Q: What does DFT-HSE06 give for monoclinic Hg3HfSe2Br6 (P21/c, No. 14)?
A: The average of the 6 shortest interatomic distances from the Hf site is 2.602 Å.

Q: What does DFT-r2SCAN give for monoclinic Sr2ZrHfO6 (P21/c, No. 14)?
A: The average of the 6 shortest interatomic distances from the Hf site is 2.076 Å.

Q: What does r²SCAN+rVV10 give for Hf2Pt2S3Se5 (Pm)?
A: The average of the 6 shortest interatomic distances from the Hf site is 2.624 Å.